Calculated properties

Formula & Space group & System & Functional & Remark & Result \\
\hline
monoclinic HfO2 & P2_1/c, monoclinic & Zr substitutional on Hf complexed with a C substitutional on O, charge -1, spin 1/2, on the O site with 4 Hf at a mean 2.20 Å, about C1 symmetry, nucleus: O with 3 Hf at 2.04 to 2.15 Å, 2.92 Å from the atom with the most spin & HSE06 hybrid DFT & this charge is never the stable one & ¹⁷O isotropic hyperfine coupling constant -7.57 MHz; axial component of the ¹⁷O hyperfine tensor, (A∥ − A_iso)/2 -3.77 MHz; ¹⁷O CQ -0.76 MHz; asymmetry of the EFG tensor 0.71; Voronoi atomic spin population ρ 0.024 electrons; s-projected spin magnetization within the atom's PAW sphere 0.001 electrons \\
lone Ti atom adsorbed on Rh(111) with both in-plane lattice constants expanded by 1.5% & - & - & transition-state theory on RPBE with PBEsol's prefactor & not checked against measurements & jump rate per path along the easiest diffusion direction at 25 °C 4.2e+07 s⁻¹; jump rate per path along the easiest diffusion direction at 100 °C 4e+08 s⁻¹; jump rate per path along the easiest diffusion direction at 250 °C 5.1e+09 s⁻¹; jump rate per path along the easiest diffusion direction at 400 °C 2.1e+10 s⁻¹ \\
reaction Si3H8* → SiH3SiH2SiH2* + H* on Si-terminated PtSi(011) (axes b < a < c) precovered with 15.8 Si per nm² & - & simulation cell of 1.58 nm² in the surface plane & RPBE//rev-vdW-DF2 & the surface itself rearranges; the layer rearranges into a lower form than its reference; an adsorbed state may be short-lived; the search may have missed a lower arrangement of the layer & transition-state energy relative to the separately adsorbed products 1.93 eV \\
amorphous InGaO_x (In/Ga = 2/1) & - & O atom (bonded to 2 In and 1 Ga; 3.52 Å from the defect) at an O vacancy holding one H (charge +1; as H on metal; the missing O was bonded to 3 In and 1 Ga; nearest metals In at 2.2 Å, In at 2.2 Å, In at 2.2 Å, Ga at 2.3 Å and Ga at 4.0 Å) & r2SCAN meta-GGA & not checked against measurements; a learned potential made the glass; without the cell's charged background, about 0.2 eV higher per unit of positive charge; with the core hole its sign may differ & O 1s XPS binding energy shift (initial-state approximation) referenced to the mean of all O sites in the defect-free film -0.34 eV; O 1s binding energy shift in the initial-state approximation, relative to the same atom without the defect 0.05 eV \\
a-InGaZnO (In:Ga:Zn = 3:1:1) & - & O atom (bonded to 1 In and 2 Ga; 3.14 Å from the defect) at an O vacancy with one H 2.7 Å away (charge -1; as H on metal; the missing O was bonded to 2 In and 1 Ga; the metals nearest to the vacant site are In at 1.5 Å, Ga at 1.7 Å, In at 2.9 Å, Zn at 3.2 Å and In at 3.3 Å) & r2SCAN meta-GGA & such values missed their lab check; a learned potential made the glass; metals trap two of the electrons, and in HSE06 such forms are almost never as stable as charge +1; includes a lasting rearrangement of the glass & C_Q(¹⁷O) 4.76 MHz; asymmetry ηQ of the quadrupole coupling tensor 0.27 \\
Ti & P63/mmc & Ir migration by the interstitial mechanism & RPBE on r²SCAN geometries & not checked against measurements; activation energies built on it missed their lab check & barrier to long-range 3D migration 0.24 eV \\
transition state of the gas-phase silylation NbH3Cp2 + SiH4 → NbH2(SiH3)Cp2 + H2 & - & reaction path with 2S+1 = 1 & ωB97X-D3(BJ) & - & imaginary frequency ν‡ (absolute value) 1306 cm⁻¹; H–Si distance for the extra bond between the two reactants 1.64 Å; Mayer bond order of the additional H–Si bond between the two reactants 0.45; sum of Hirshfeld charges on the atoms of the first reactant 0.30 e \\
S diffusion along the Σ11 (113)[1-10] symmetric tilt grain boundary in fcc Ir & - & - & RPBE & the same calculation in r2SCAN missed its lab check & migration energy of the substitutional sulfur–iridium vacancy complex along [1-10] 1.69 eV; migration energy of the substitutional sulfur–iridium vacancy complex along [33-2] 2.40 eV; S interstitial(cy) migration barrier along [1-10] 1.61 eV; S interstitial(cy) migration barrier along [33-2] 1.90 eV \\
reaction of H3O⁺(aq) with the Ga2O3 model cluster Ga(OH)F(H2O)-OGa(OH)2(H2O) that hydrolyzes the Ga–O bond & - & extra explicit H2O: 3, etchant: 1 mol/L, reaction type: hydrolysis & r²SCAN-D4/SMD//B3LYP-D4 & this method missed its lab check; includes the metal's uptake of water; the metal may hold too few waters; forms with a further bridge, which can be much lower, were left out & ΔGRC relative to isolated reactants (T = 25 °C) -43.5 kJ/mol; relative Gibbs free energy of the Ga–O cleavage TS at 25 °C (separated reactants = 0) 5.3 kJ/mol; Gibbs free energy of the product complex relative to the separated reactants at 25 °C -34.1 kJ/mol \\
ZnSnO3 in non-crystalline form & - & reaction Zn-O + NH3 → Zn-NH2 + H-O of one molecule with one Zn-O bond, one typical site: 2.09 Å bond, attacked Zn with 4 O neighbors, leaving O with 2 Sn and 1 Zn neighbors, angles to the bond 95° and 140° & r²SCAN+rVV10 & barely checked against measurements; a learned potential made the glass; other bonds change too; probably about 0.2 eV too low, to judge by coupled cluster on molecules; the search is unsure in glasses with a metal & barrier height ΔE‡ relative to the infinitely separated molecule and glass 1.88 eV; activation energy Ea from the lowest-energy pre-reaction state at the bond 0.61 eV \\
SiC & P6_3mc, hexagonal & O substituting for C at an a-type threading edge dislocation (TED), 4H polytype, b = 1/3⟨11-20⟩, line direction [0001], slip plane (1-100), lowest-energy core found, defect spacing 10.1 Å along the line & HSE06 on r²SCAN geometries & the same calculation in r2SCAN missed its lab check in Si; may not be converged with the cell's size; a better reconstructed core would probably bind less & defect–dislocation binding energy at midgap EF, q = 0 at the core and q = +2 in the bulk, positive for attraction 4.58 eV; binding energy to the dislocation in charge state +2 (positive = attractive) 3.21 eV; binding energy to the dislocation in charge state +1 (positive = attractive) 4.69 eV; binding energy to the dislocation in charge state 0 (positive = attractive) 5.88 eV \\
TaSi2 & P6_222, hexagonal & isolated [2-1-10] wire in vacuum, 0.59 nm in diameter,, longitudinal transport at 300 K, one 9-atom Ta3Si6 unit per period & r2SCAN meta-GGA & not checked against measurements; partly reconstructed from the ideal cut; very sensitive to the Fermi level & ballistic conductance 1.04 G₀; area-specific ballistic conductance G_bal/A 0.297 ×10¹⁵ S/m²; ballistic conductance per unit area relative to bulk 0.797; relative conductivity σ/σ_bulk (constant-τ approximation, same τ for both) 1.09 \\
hydroxylated α-Al2O3(0001) surface with 15.3 bridging OH groups per nm² & - & band of the Al-O stretch of OH bonded to two Al and Hf (mixed with the Al-O stretch of OH bonded to two Al; one mode per cell) at the reacting site after the step O-H* + O-Hf(OH)3* → (O)2Hf(OH)2* + H2O (earlier: HfCl4 binds at O-H and loses Cl as HCl, then H2O replaces the grafted group's Cl with OH, releasing HCl (three times)), lateral cell size 1.4 nm² & r²SCAN+rVV10 & such values missed their lab check in r2SCAN+rVV10; the product may have lower forms; less sure, as it couples to atoms that were held & vibrational frequency in the harmonic approximation 657 cm⁻¹ \\
bixbyite Y2O3 & - & H at an interstitial site complexed with a Si substitutional on Y, charge 0, C3 symmetry, local vibrational mode: the highest of 4, mainly a stretch of Si-H & PBEsol at r²SCAN's lattice & the structure may be metastable in r2SCAN & vibrational frequency in the harmonic approximation 2248 cm⁻¹ \\
the reaction MoHCp(CO)3* → MoHCp(CO)2* + CO* on Mo(110) precovered with 9.1 CO per nm² & - & 1.75 nm² cell & harmonic transition-state theory on optB88-vdW//rev-vdW-DF2 & the same calculation in rev-vdW-DF2 missed its lab check on clean surfaces' barriers; the saddle has no imaginary mode on a rigid slab; any barrier to entering the layer is left out; may be too fast, as any rise to the separated fragments isn't counted & log10 of the unblocked reaction probability per gas-surface encounter at 300 °C (no blocking by the layer) 0.0 \\
amorphous Ga-Zn oxide (Ga:Zn = 1:1) & - & O atom (neighbours Ga at 1.83 Å (which has 4 O), Ga at 1.88 Å (4 O), Ga at 1.90 Å (4 O)), defect-free, quenched sample 6, 1 eV broadening, energy scale calibrated to ZnO's measured peak & LAK with a full core hole on r²SCAN geometries & such values missed their lab check; a learned potential made the glass & O K-edge onset energy (σ = 0.25 Mb) 532.76 eV; O K-edge XAS centroid (528–548 eV) 539.08 eV; O K-edge XANES peak energy (peak 1 of 2) 534.6 eV; absorption peak position E_peak at the O K edge (peak 2 of 2) 539.0 eV \\
SiBr3CH3 on ZrSi2(021) (axes c < a < b), Si termination & - & - & rev-vdW-DF2 & - & intramolecular C–H bond length of the adsorbed species 1.10 Å; intramolecular C–Si bond length of the adsorbed species 1.85 Å; longest intra-adsorbate Si-Br bond length 2.25 Å \\
clean W(110) & - & O atom (bonded to C and Si) of intact adsorbed Si(OEt)4, adsorbed at an areal density of 0.88/nm² & RPBE ΔSCF on r²SCAN+rVV10 geometries & its lab check passed, but had no case like this; partly dissociated, with a bond stretched by over 18%; at best metastable, as a reacted form is lower; the hole is probably overscreened in this small cell & binding energy of the O 1s photoemission line (zero at the Fermi level, calibrated using one measured line) 532.23 eV \\
a-InGaZnO (In:Ga:Zn = 3:1:2) & - & O atom (bonded to 2 In and 2 Zn; to 3 In and 1 Zn without the defect; 2.24 Å from the defect) at interstitial H (charge -1; as H on metal; nearest metals Zn at 1.7 Å, In at 1.8 Å, In at 2.8 Å, In at 2.8 Å and Ga at 3.4 Å) & LAK on r²SCAN geometries & such values missed their lab check; a learned potential made the glass; usually not the lowest form at this charge; the sign means little, as η is near 1 & C_Q(¹⁷O) -1.87 MHz \\
CH3CH2I* → CH3CHI* + H* on ethylbenzene-precovered Ru(0001) (1.3 molecules/nm²) & - & 1.59 nm² cell, PhEt: ethylbenzene & RPBE//rev-vdW-DF2 & not checked against measurements; an adsorbed state may be short-lived & ΔEr (each adsorbed species calculated separately) 1.58 eV \\
RuSi & Pm-3m, cubic & vacancy-mediated migration of Ca, Ru-site substitutional–vacancy pair, vacancy also on the Ru site & PBEsol on r²SCAN geometries & not checked against measurements; may not be converged with the cell's size & binding energy of the solute–vacancy pair (positive values mean binding) 0.37 eV \\
the reaction Co(CO)3(NO)* → Co(CO)2(NO)* + CO* on Si-terminated CoSi2(111) precovered with 5.4 CH3 per nm² & - & 1.12 nm² cell & rev-vdW-DF2 & the surface itself rearranges & d(Co–C) at the transition state for the bond being cleaved 1.96 Å; TS imaginary mode frequency with a frozen slab (absolute value) 69 cm⁻¹; total net Bader charge of the adsorbed species in the TS geometry -1.69 e; ZPE correction to the forward barrier 0.00 eV \\
Si–O bond scission in Si(CH3)3-OH, a molecular model of low-k organosilicate glass, via acidic hydrolysis with H3O⁺ in water & - & direct mechanism with no adduct intermediate, 3 additional explicit waters, etchant concentration 1 mol/L & r²SCAN-D4/SMD//B3LYP-D4 & this method missed its lab check; a lower path may exist; probably too high, as the hydronium must stay beside the bond & maximum Gibbs energy rise from the reactants or any minimum to a later transition state at 25 °C 74.0 kJ/mol; log10 of the reaction rate per bond in 1/s from the Eyring equation at 25 °C with 1 M etchant -0.2 \\
(111) surface of germanium with every outermost atom terminated by a single hydrogen atom & - & etch step (*Ge)GeH3 → *GeH + GeH2(g) (GeH2 leaving), periodic slab with a lateral area of 1.25 nm² & RPBE//r²SCAN+rVV10 & r2SCAN+rVV10 missed its lab check on barriers; a lower path may exist; the products lie above the transition state; the saddle covers only part of the step & reaction barrier 1.50 eV; largest forward energy span between any two states of the reaction profile, including desorption 1.79 eV \\
aqueous Si(CH3)(OH)2-CH3 & - & before any attack on the bond shown by the dash & ωB97M-V/SMD//B3LYP-D4 & - & Wiberg bond order between the central Si and the leaving C 0.80; IAO charge on the central Si atom 1.74 e; partial charge on the leaving carbon from intrinsic atomic orbital analysis -0.94 e; ε_HOMO -10.526 eV; LUMO eigenvalue (state may have diffuse character) 0.818 eV \\
short-circuited Al/PbTiO3/Al heterostructure (tetragonal P4mm film, all layers (001)-oriented) & - & 16 cation planes thick, ending in TiO2 below and PbO above, fcc Al strained to fit the film, abrupt single-domain model, polarized away from the top interface & LDA on r²SCAN+rVV10 geometries & the same calculation in HSE06 missed its lab check; an electrode reconstructed; sensitive to the k-mesh; carriers spilled into the film in r2SCAN+rVV10, so barriers and fields reflect a pinned band edge, not the interface & conduction-band offset from the electrode Fermi level (P away from the interface) 0.17 eV; n-type SBH (polarization into the interface) -0.53 eV; EF − EV at the interface that the polarisation points away from 1.38 eV; hole barrier Φh at the interface with positive bound polarization charge 2.08 eV \\
AlN & P63mc & ordered alloy with O on 1 of 8 N sites, wurtzite structure, neutral Al8N7O cell of symmetry Cm, in shear on (10-10) along [-12-10], other stresses relaxed & r2SCAN meta-GGA & the cell distorts with no load, and only one orientation of that was followed & separation of the aluminum–nitrogen neighbours most extended by the load when sheared to 17.5% strain 1.998 Å; separation of the aluminum–nitrogen neighbours most extended by the load when sheared to 21% strain 2.010 Å; separation of the aluminum–nitrogen neighbours most extended by the load when sheared to 22.6% strain 2.011 Å; separation of the aluminum–nitrogen neighbours most extended by the load when sheared to 24.5% strain 2.009 Å \\
hydroxylated anatase-phase TiO2 (001), terminal OH site density 4.7 per nm² & - & reaction O-Ti(OiPr)3* → O-Ti(OH)(OiPr)2* + MeCH=CH2 (alkene elimination; following O-H* + Ti(OiPr)4 → O-Ti(OiPr)3* + iPrOH; the grafted Ti is bonded to one O and one OH of the surface), 1.28 nm² slab cell & transition-state theory on rev-vdW-DF2//r²SCAN+rVV10 & not checked against measurements; the forward barrier counts from a state in which a bond has already changed & decadic logarithm of the kinetic constant in 1/s for an intermediate crossing the barrier at 100 °C -8.1; decadic logarithm of the kinetic constant in 1/s for an intermediate crossing the barrier at 200 °C -3.6; decadic logarithm of the kinetic constant in 1/s for an intermediate crossing the barrier at 300 °C -0.6; decadic logarithm of the kinetic constant in 1/s for an intermediate crossing the barrier at 400 °C 1.5 \\
oxygen vacancy near the Al2SiO5/GaN(0001) interface & - & 1.1 Å inside the a-Al2SiO5 layer, measured from interface 2 with the N-face (000-1) of GaN & HSE06 hybrid DFT & one site in one model; a metastable level; a lower structure may be missing; this method missed its lab check & +2/+1 CTL relative to the GaN VBM 3.07 eV \\
bare hexagonal La2O3(0001) & - & reacted Si2Cl6 (split into Cl4Si2 (on La and O) and 2 × Cl (on La)), coverage 0.83 per nm² & r²SCAN on r²SCAN+rVV10 geometries & other products may be lower & vacuum-level shift upon adsorption (vs. the adsorbate-free surface) 1.19 eV \\
low-cristobalite SiO2(101) with 4.9 single silanol groups per square nanometre & - & reaction O-H* + VCp2 → O-V(C5H5)* + CpH (first ligand exchange), 1.63 nm² slab cell & HSE06-D3(BJ)//r²SCAN+rVV10 & not checked against measurements & adsorption energy prior to reaction, negative for binding -0.82 eV; reaction energy from separated reactants to separated products, best site found 0.36 eV \\
monoclinic ZrO2 & P21/c & Ga on Zr's site, charge +1, spin 1, about C1 symmetry, nucleus: O with 1 Ga at 2.13 Å and 2 Zr at 2.28 to 2.36 Å, with the most spin & PBEsol on HSE06 geometries & a lower, rearranged state exists & ¹⁷O isotropic hyperfine coupling constant -11.4 MHz; axial component of the ¹⁷O hyperfine tensor, (A∥ − A_iso)/2 -43.1 MHz; ¹⁷O CQ -8.35 MHz; Voronoi atomic spin population ρ 0.636 electrons \\